First-principles data

We ran r2SCAN+U on La3Ni2O7 (Cmcm) and found that its principal EFG component V$_{zz}$ at the Ni site is 1.76 ×10²¹ V/m², its η$_Q$(Ni) is 0.04, its unsigned quadrupole coupling constant (QCC) of Ni is 6.88 MHz and its highest Ni NQR frequency is 3.44 MHz.